DFT results

Compound  Space group  System  Functional  Result
hexagonal MgYCu₂ intermetallic  P6₃/mmc  at p = 20 GPa  MGGAC  density of states within about 0.2 eV of the Fermi level 0.672 states/eV per atom
HfTaSnSe6  Cm  -  r²SCAN-L  density of states within about 0.2 eV of the Fermi level 0.250 states/eV per atom
trigonal Ti₂TaS₂Se₄  P3m1  -  OFR2  density of states within about 0.2 eV of the Fermi level 0.358 states/eV per atom
tetragonal Nb₃Os intermetallic  P4/mmm  -  r²SCAN+rVV10  density of states within about 0.2 eV of the Fermi level 0.456 states/eV per atom; mean Fermi velocity 6.322 10⁵ m/s
ScZnGa  P-62m  -  LDA  density of states within about 0.2 eV of the Fermi level 0.641 states/eV per atom
orthorhombic LiCuAg₃Zn₄ intermetallic  Imm2  under biaxial strain of +0.5% in the (010) plane  r²SCAN  density of states within about 0.2 eV of the Fermi level 0.257 states/eV per atom; energy relative to the unstrained cell 0.376 meV/atom; mean in-plane stress, positive in tension 0.832 GPa
orthorhombic Ta₂RhPt intermetallic  Cmmm  -  GGA-PBEsol  density of states within about 0.2 eV of the Fermi level 0.676 states/eV per atom; mean Fermi velocity 5.726 10⁵ m/s; shear modulus (Hill average) 113.4 GPa; Young's modulus (Hill average) 297.8 GPa; Poisson's ratio (Hill average) 0.313; longitudinal speed of sound in a polycrystal 4.881 km/s
trigonal Au₃InBi intermetallic  P3m1  under biaxial strain of +1% in the (0001) plane  GGA-PBEsol  density of states within about 0.2 eV of the Fermi level 0.347 states/eV per atom; mean in-plane stress, positive in tension 1.251 GPa